Computed values

r2SCAN gives monoclinic Nb2P4O15 (P21, No. 4) (remark: signs depend on the cell's orientation) a piezoelectric tensor component e14 of 0.02 C/m², a piezoelectric tensor component e16 of -0.01 C/m², a piezoelectric tensor component e21 of 0.01 C/m², a piezoelectric tensor component e22 of 0.08 C/m², a piezoelectric tensor component e23 of 0.03 C/m² and a piezoelectric tensor component e25 of -0.01 C/m².
HSE06 with spin–orbit coupling gives hole-type charge carriers in monoclinic GeNb2O6 (C2/c, No. 15) a Seebeck coefficient at 900 K and a carrier concentration of 1e+18 cm⁻³ of 732 uV/K, a Seebeck coefficient at 900 K and a carrier concentration of 1e+19 cm⁻³ of 533 uV/K, a Seebeck coefficient at 900 K and a carrier concentration of 1e+20 cm⁻³ of 336 uV/K and a Seebeck coefficient at 900 K and a carrier concentration of 1e+21 cm⁻³ of 143 uV/K.
r²SCAN+U and HSE06 predicts that monoclinic Sr2CoWO6 (C2/m, No. 12) has a highest polar longitudinal optical phonon frequency of 764 cm⁻¹.
r2SCAN gives Co8Ir (I4/mmm) a dω_max/dP of 2.3 cm-1/GPa, a Grüneisen parameter of the highest-frequency mode of 1.73, a lowest mode Grüneisen parameter γi, excluding modes below 50 cm-1 of 1.16 and a bulk modulus of 209 GPa.
r2SCAN gives monoclinic InTaO4 a static relative permittivity of 17.0.
r²SCAN+rVV10 predicts that AsP3 (Pm) has an average vibrational frequency of the arsenic atoms of 156 cm⁻¹ and an average vibrational frequency of the phosphorus atoms of 257 cm⁻¹.
HSE06 gives holes in NdBr3 (Cmcm) a Seebeck coefficient at 900 K and a carrier concentration of 1e+18 cm⁻³ of 691 uV/K, a Seebeck coefficient at 900 K and a carrier concentration of 1e+19 cm⁻³ of 493 uV/K, a Seebeck coefficient at 900 K and a carrier concentration of 1e+20 cm⁻³ of 299 uV/K and a Seebeck coefficient at 900 K and a carrier concentration of 1e+21 cm⁻³ of 135 uV/K.
r2SCAN gives monoclinic Na5OsO6 (C2/m, No. 12) (remark: without LO-TO splitting) a highest phonon wavenumber at q = 0 (without LO–TO splitting) of 737 cm⁻¹.